Computed values

HSE06 run on AgIn0.35Ga0.65Te2 (I-42d), random alloy finished: computed band gap in the presence of spin-orbit coupling = 0.95 eV, computed bowing constant of the band gap = 0.10 eV
HSE06 run on Sc0.938In0.062N (Fm-3m), random substitutional alloy finished: computed band gap in the presence of spin-orbit coupling = 1.21 eV, computed minimum of Ec(k) − Ev(k) over the k-points evaluated = 2.34 eV, computed bowing constant of the band gap = -3.41 eV
HSE06 run on SiGeON2 (Cmc2_1), random substitutional alloy finished: computed band gap in the presence of spin-orbit coupling = 5.36 eV, computed bowing constant of the band gap = 0.89 eV
HSE06 run on SrMo0.75Cr0.25O4 (I4_1/a), random substitutional alloy finished: computed band gap in the presence of spin-orbit coupling = 4.22 eV
HSE06 run on Ge0.867Zn0.133Te (R3m), random substitutional alloy finished: computed band gap in the presence of spin-orbit coupling = 0.89 eV, computed direct band gap = 1.23 eV
HSE06 run on CuGa0.733Rh0.267O2 (R-3m), random substitutional alloy finished: computed band gap in the presence of spin-orbit coupling = 2.69 eV, computed minimum of Ec(k) − Ev(k) over the k-points evaluated = 3.72 eV, computed bowing constant of the band gap = 0.97 eV
HSE06 run on HgS0.5Te0.5 (P3_221), random substitutional alloy finished: computed band gap in the presence of spin-orbit coupling = 1.47 eV, computed direct band gap = 1.65 eV, computed bowing constant of the band gap = 0.50 eV
HSE06 run on Lu0.5Sc1.5Si2O7 (C2/m), random substitutional alloy finished: computed band gap in the presence of spin-orbit coupling = 6.37 eV, computed direct band gap = 6.64 eV, computed bowing constant of the band gap = 1.18 eV, band gap bowing with SOC = 1.44 eV
HSE06 run on HgS0.381Te0.619 (P3_221), random substitutional alloy finished: computed band gap in the presence of spin-orbit coupling = 1.31 eV, computed direct band gap = 1.48 eV, computed bowing constant of the band gap = 0.50 eV
HSE06 run on Ga0.1In0.9TaO4 (P2/c), random substitutional alloy finished: computed band gap in the presence of spin-orbit coupling = 5.30 eV, computed direct band gap = 5.59 eV, computed bowing constant of the band gap = 0.07 eV
HSE06 run on Sc0.1In0.9NbO4 (P2/c), random substitutional alloy finished: computed band gap in the presence of spin-orbit coupling = 4.83 eV, computed direct band gap = 4.98 eV, computed bowing constant of the band gap = 0.64 eV
HSE06 run on Zn1.5Mg0.5PN3 (Cmc2_1), random substitutional alloy finished: computed band gap in the presence of spin-orbit coupling = 4.41 eV, computed minimum of Ec(k) − Ev(k) over the k-points evaluated = 5.29 eV, computed bowing constant of the band gap = 0.34 eV
r2SCAN run on Pt (Fm-3m) finished: computed band gap in the presence of spin-orbit coupling = 0.00 eV [experiment: band gap 0 eV (a metal, no gap)]
HSE06 run on B0.923Ga0.077P (F-43m), random substitutional alloy finished: computed band gap in the presence of spin-orbit coupling = 1.86 eV, computed bowing constant of the band gap = 1.58 eV
HSE06 run on Cd0.864Ge0.136Se (P6_3mc), random substitutional alloy finished: computed band gap in the presence of spin-orbit coupling = 1.13 eV
HSE06 run on Pb0.489Mg0.511Se (Fm-3m), random substitutional alloy finished: computed band gap in the presence of spin-orbit coupling = 1.44 eV